We ran HSE06 on a (112̄0)-oriented Rb₂LiRhBr₆ surface [P3̄m1, trigonal] (14.5 Å thick) and found that its surface formation energy is 0.13 J m⁻².
We ran rMS-RPBEl on Sr2NiCuP2 [P-6m2] and found that its N(E) within ~0.2 eV of E_F is 0.353 states/eV per atom.
We ran r2SCAN+D3(BJ) on YPd₇Si₂ [I4/mmm, tetragonal] and found that its N(E) within ~0.2 eV of E_F is 0.280 states/eV per atom.
We ran r²SCAN on a Ti atom occupying a Bi lattice site in orthorhombic Bi₂SiO₅ [Cmc2₁, orthorhombic] (1 of 8 replaced) and found that its net spin magnetic moment per cell is 1 Bohr magnetons and its largest local spin magnetic moment μ_spin is 0.741 Bohr magnetons.